First-principles data

[DD-PBE0 on HSE06 geometries] 4H-SiC, scandium–arsenic complex (Sc_{Si}–As_{Si}), 4H polytype, charge +1, spin 1/2, on the hexagonal site of Si and the quasi-cubic site of Si, about Cs symmetry, nucleus: Sc with 5 C at 2.09 to 2.89 Å, part of the defect, 2.16 Å from the atom with the most spin (remark: transition-metal guests' couplings missed their lab check): ⁴⁵Sc isotropic hfc constant = 40.0 MHz, b(⁴⁵Sc) (where A∥ = a + 2b) = 30.6 MHz
[PBEsol on HSE06 geometries] wurtzite AlN in P63mc, Y on Al's site next to interstitial H, charge 0, spin 1/2, about Cs symmetry, nucleus: Al with 4 N at 1.85 to 1.93 Å and 1 H at 2.00 Å, 2.0 Å from the atom with the most spin, mean of 2 alike (remark: this charge is never the stable one): ²⁷Al nuclear quadrupole coupling constant (NQCC) = 4.29 MHz, spin density integrated over the atom's Voronoi cell = 0.007 electrons
[rev-vdW-DF2] β-Si3N4(0001) functionalized with NH2 at 6.0/nm² and NH at 6.0/nm², band of the twist of NH2 bonded to Hf and Si (mixed with the rock of NH2 bonded to Hf and Si; the lower in wavenumber of 2 such; one mode per cell) at the reacting site after the step N-H* + N-Hf(NH2)3* → (N)2Hf(NH2)2* + NH3 (earlier: HfCl4 binds at N-H and loses Cl as HCl, then NH3 replaces the grafted group's Cl with NH2, releasing HCl (three times)), 1.5 nm² per periodic cell (remark: not checked against measurements; the product may have lower forms): IR intensity per cell with the field normal to the surface = 37 km/mol
[RPBE//r²SCAN+rVV10] hydroxylated monoclinic ZrO2(-111), with 4.5 bridging OH per nm², after adsorbing 3.0 HCl per nm², 1.33 nm² cell (remark: a rebuilt layer, which a real surface needn't reach): vacuum level offset between the modified and unmodified surfaces (modified minus unmodified), referenced to the bulk-like region of the slab = 1.04 eV
[rev-vdW-DF2] elementary step HCOOH* → HCO* + OH* on Ir(211) at an F precoverage of 12.8 nm⁻², slab cell with a surface area of 1.09 nm² (remark: this method missed its lab check on clean surfaces' barriers; the layer rearranges into a higher form than its reference, and a lower one may exist; the barrier may be too high, as the path starts above the reactants' lowest state): reverse barrier referenced to the products adsorbed separately = 0.82 eV
[r2SCAN] amorphous oxide of Ga and Zn in the atomic ratio 1:2, Zn atom (bonded to 5 O at 1.98 to 2.25 Å), defect-free quenched configuration #6 (remark: such values missed their lab check; a learned potential made the glass): ⁶⁷Zn NMR quadrupolar coupling parameter C_Q = 11.1 MHz, asymmetry ηQ of the quadrupole coupling tensor = 0.36
[r²SCAN+rVV10] Pbcn SnO2 (110) slab model (α-PbO2 prototype, 2 cation layers, no substrate), indices in the a, b, c = 4.7, 5.7, 5.2 Å setting, adsorbate-free (remark: not checked against measurements): ⟨q_Bader⟩ of cations in cation layer 1 (surface layer = 1, average of both faces) = 2.52 e
[harmonic transition-state theory on rev-vdW-DF2] SiH3Cl(ads) → SiH2Cl(ads) + H(ads) on Si-terminated CoSi2(111), iPr-dad-precovered at 0.7 nm⁻², 1.49 nm² cell, iPr-dad: 1,4-diisopropyl-1,4-diazabutadiene (remark: this method missed its lab check on clean surfaces' barriers; the saddle is mainly another motion than the bond's breaking; DFT didn't follow the whole path): decadic logarithm of the forward rate coefficient in s⁻¹ at 200 °C = 8.6, decadic logarithm of the forward rate coefficient in s⁻¹ at 300 °C = 9.2, decadic logarithm of the forward rate coefficient in s⁻¹ at 400 °C = 9.6, common logarithm of the rate constant of the back reaction in s⁻¹ per site, at 300 °C and unit coverages = 0.6, log10 of the reactive uptake coefficient at 300 °C, excluding site blocking by the layer = -2.7
[r2SCAN] amorphous oxide of In and Ga in the atomic ratio 1:1, O atom (bonded to 2 In and 2 Ga; 3.57 Å from the defect) at an O vacancy (charge +2; the missing O was bonded to 3 In and 1 Ga; nearest metals In at 2.4 Å, In at 2.5 Å, Ga at 2.7 Å, In at 2.7 Å and Ga at 3.2 Å) (remark: not checked against measurements; a learned potential made the glass; the structure isn't a minimum in HSE06; without the cell's charged background, about 0.2 eV higher per unit of positive charge; with the core hole its sign may differ): initial-state ΔBE(O 1s) vs. the O mean in the defect-free film = 0.66 eV, initial-state ΔBE(O 1s) vs. the same atom without the defect = 0.09 eV
[LAK on r²SCAN geometries] amorphous indium gallium zinc oxide with an atomic ratio of In:Ga:Zn = 3:2:1, O atom (bonded to 3 In; 2.05 Å from the defect) at interstitial H (charge +1; as a hydroxyl; nearest metals Zn at 2.3 Å, In at 2.4 Å, In at 2.6 Å, In at 2.7 Å and In at 3.5 Å) (remark: such values missed their lab check; a learned potential made the glass): ¹⁷O quadrupole coupling C_Q (eQV_zz/h) = 4.32 MHz
[HISS + one-dimensional multiphonon theory with HSE06 coupling] monoclinic InGaZnO4 in P2/m, No. 10, vacancy–gallium complex (V_{Zn}–Ga_{Zn}), ordered-cation model, N↑ − N↓ equivalent to 1 μB at q = +2 and 0 μB at q = +1 (remark: one charge is never the lowest (negative U); other routes probably dominate; such values missed their lab check badly, and real capture can be far faster): electron-capture cross section of the +2 charge state at 300 K, direct multiphonon process = 1.1e-15 cm²
[rev-vdW-DF2] Hf(NH2)I3 adsorbed on Hf/N-terminated HfN(100): sum of net atomic Bader charges over the adsorbate = -0.81 e, ΔWF on adsorption, 1.03 nm² per adsorbate = 0.61 eV, highest-frequency harmonic mode of the adsorbate = 3407 1/cm
[DD-PBE0 + transition-state theory with r²SCAN prefactors] fluorine interstitial (F_i) in a-In-Ga-Zn-O with In:Ga:Zn = 3:1:2, mean across sites (remark: a learned potential made the glass; not checked against measurements; a lower hop is often missed; one hop doesn't show how mobile it is): log10(rate/s⁻¹) of the lowest-barrier F hop to a new site, q = -1, T = 100 °C = -1.0, log10(rate/s⁻¹) of the lowest-barrier F hop to a new site, q = -1, T = 250 °C = 3.0, log10(rate/s⁻¹) of the lowest-barrier F hop to a new site, q = -1, T = 400 °C = 5.2
[HSE06] O3≡Si• dangling bond near the SiO2/Si0.5Ge0.5(001) interface, with the Si0.5Ge0.5 pseudomorphically strained to Si, 3.6 Å into the amorphous SiO2 from interface 2, total charge 0, reaction: Si-H + H2O → Si-OH + H2 (remark: one path at one site in one model; an end point may not be fully relaxed; the products have a lower arrangement; not checked against measurements): EFS relative to isolated neutral passivated site + H2O(g) = -0.50 eV
[PBE0-D3(BJ) on r²SCAN+rVV10 geometries] organosilicate glass (SiCOH) with CH2 as a quarter of its bridges (modelled as Si32C16O48H32), reaction Si-C + CH3OH → Si-OCH3 + H-C of one molecule with one Si-C bond, at one 1.84 Å bond picked for a low product, with the attacked Si bonded to 3 O and 1 C, and the leaving C to 2 H and 2 Si at angles of 106°, 111° and 117° to the bond (remark: the same calculation in r2SCAN+rVV10 missed its lab check on reaction energies; the glass is a bond-switching model): reaction energy relative to the gas-phase molecule and the pristine glass (negative = exothermic) = -1.28 eV
[r2SCAN] amorphous indium gallium zinc oxide with an atomic ratio of In:Ga:Zn = 10:1:1, O atom (bonded to 3 In and 1 Zn at 1.95 to 2.52 Å), defect-free quenched configuration #5 (remark: such values missed their lab check; a learned potential made the glass): ¹⁷O quadrupole coupling C_Q (eQV_zz/h) = -2.89 MHz, asymmetry ηQ of the quadrupole coupling tensor = 0.16
[r2SCAN] an extra Mo atom in amorphous Al2SiO5, charge +2, mean over cells (remark: not checked against measurements; a learned potential made the glass; a lower path may be missing): migration barrier over 10 Å from the lowest-energy site = 2.63 eV
[DD-PBE0 on HSE06 geometries] hexagonal GaN, platinum interstitial defect (Pt_{i}), charge +3, spin 1/2, about C1 symmetry, nucleus: Ga with 4 N at 1.93 to 1.98 Å, 4.32 Å from the atom with the most spin (remark: this charge is never the stable one; the isotropic part lacks core polarization): A_iso(⁶⁹Ga) = 89.3 MHz, b(⁶⁹Ga) (axial hf term, A∥ = a + 2b) = 15.7 MHz
[LAK on r²SCAN geometries] amorphous oxide of In and Ga in the atomic ratio 1:5, Ga atom (bonded to 4 O; to 5 O without the defect; 3.68 Å from the defect) at an O vacancy (charge +2; the missing O was bonded to 1 In and 2 Ga; nearest metals Ga at 2.1 Å, Ga at 2.3 Å, In at 2.4 Å, Ga at 3.1 Å and Ga at 3.2 Å) (remark: such values missed their lab check; a learned potential made the glass; includes a lasting rearrangement of the glass): ⁷¹Ga NMR quadrupolar coupling parameter C_Q = 19.5 MHz
[r²SCAN on HSE06 geometries] diamond cubic Si in Fd-3m, No. 227, selenium–arsenic complex (Se_{Si}–As_{Si}), charge 0, spin 1/2, about C3v symmetry, nucleus: Si with 3 Si at 2.33 to 2.34 Å and 1 Se at 2.41 Å, with the most spin, mean of 3 alike (remark: probably depends on the cell's size): spin density integrated over the atom's Voronoi cell = 0.108 electrons
[LAK on r²SCAN geometries] cubic ZnS (F-43m) doped with Al on 1.56% of the Zn sites (4.0×10²⁰ cm⁻³), periodic neutral impurities, r2SCAN lattice of the undoped host, spin-orbit coupling neglected (remark: the same calculation in HSE06 missed its lab check): theoretical change in Eg on adding as many electrons to the undoped host in jellium = -0.001 eV, shift of the absorption edge to higher energy in the dopant-free host with the same number of extra electrons in jellium = 0.741 eV, optical mass m_opt with the donors replaced by host atoms and jellium at the same free-electron count = 0.375 m0, unscreened ωp of the jellium-compensated pristine host at equal electron concentration = 1.21 eV
[rev-vdW-DF2] PH2 adsorbed on the (10-11) facet of Ni2Al3 with Al as the terminating layer: sum of net atomic Bader charges over the adsorbate = -0.82 e, ΔWF on adsorption, 1.21 nm² per adsorbate = -0.11 eV, highest-frequency harmonic mode of the adsorbate = 2314 1/cm
[LAK on r²SCAN geometries] amorphous oxide of In and Ga in the atomic ratio 1:2, O atom (bonded to 2 In and 2 Ga; 2.75 Å from the defect) at an O vacancy holding two H (charge 0; as two H on metals; the missing O was bonded to 3 Ga; nearest metals Ga at 1.9 Å, Ga at 2.3 Å, Ga at 2.7 Å, Ga at 3.0 Å and Ga at 3.3 Å) (remark: such values missed their lab check; a learned potential made the glass; includes a lasting rearrangement of the glass): ¹⁷O quadrupole coupling C_Q (eQV_zz/h) = -1.46 MHz
[optB86b-vdW] bilayer of GaSe-type GaInSe2 (Se-In-Ga-Se from the bottom) on GaSe-type GaInSe2 (Se-Ga-In-Se from the bottom) in AbbA BccB stacking, anion positions in capital letters, lowest atomic plane first (remark: not checked against measurements; sensitive to the choice of valence shells): perpendicular distance between facing atomic planes of neighbouring layers = 3.089 angstrom